Calculated properties

ZnCoSc in Imma, #74 by GGA-PBEsol → formation energy -0.34 eV per atom
PtPdSi in P4/nmm, #129 by GGA-PBEsol → average volume per atom 14.8 Å³/atom
MoWPt4Co2 in Amm2, 1 + 1 superlattice by SOGGA11 (remark: doubtful: it includes the strain energy of another functional's geometry) → formation energy -0.24 eV per atom
SnS2 in Fd-3m by r²SCAN → average volume per atom 23.7 Å³/atom
BiLaLi₂Se₄ in P2/m, #10 by HSE06 → cell parameter a 6.967 Å, unit cell dimension b 4.199 Å, unit cell dimension c 7.250 Å, mass per unit volume 5.654 g/cc, mean distance to the closest neighbouring atom 2.880 Å, angle between the a and c axes of the conventional cell 110.2 °
pretulite (ScPO₄) by r²SCAN → formation energy -3.22 eV per atom
ordered Ga₀.₅Al₀.₂₅In₀.₂₅P₀.₂₅As₀.₇₅ in Pmm2, #25, 2 + 2 superlattice by MACE-MPA-0 (machine-learned potential) → average volume per atom 24.3 Å³/atom
BiSnCu₂ in P6̄m2, #187 by r²SCAN → formation energy 0.09 eV per atom